DFT results

r2SCAN on HSE06 geometries gives a gallium vacancy defect in zincblende GaAs (charge 0, spin 3/2, about C3v symmetry, nucleus: As with 4 Ga at 2.45 to 2.47 Å, 6.9 Å from the atom with the most spin, mean of 6 alike) (remark: the isotropic part lacks core polarization; in a test radical the isotropic part was over 25% off the all-electron value) a ⁷⁵As isotropic hfcc of 6.93 MHz and a ⁷⁵As anisotropic hyperfine constant b (A∥ = a + 2b) of 6.00 MHz.